## C24H20Cl2N4 (P-1)
r2SCAN+rVV10 results
average atomic basin volume of carbon from Bader analysis: 9.4 Å³
average atomic basin volume of hydrogen from Bader analysis: 6.7 Å³
average atomic basin volume of nitrogen from Bader analysis: 15.1 Å³
average atomic basin volume of chlorine from Bader analysis: 29.4 Å³